{"compound": "orthorhombic H3Na2Rb", "space_group": "Immm, #71", "system": "under uniaxial strain of +0.75% in the [001] direction", "method": "r²SCAN", "calculated E_g (direct) [eV]": 3.629}
{"compound": "monoclinic Se2Te", "space_group": "C2, #5", "system": "under uniaxial strain of -2% in the [010] direction", "method": "r²SCAN+D3(BJ)", "calculated E_g (direct) [eV]": 0.884}